Computed values

| Crystal | Space group | Case | Functional | r2SCAN+U-derived photon energy of Mn(II) emission [eV] |
|---|---|---|---|---|
| LiMg6Zn3Be3ScS14 | Pm | ion: Mn2+, site: Zn | r2SCAN+U, scaled to measurement | 2.10 |
| SrCaNCl | P21/m | - | r2SCAN+U, scaled to measurement | 1.87 |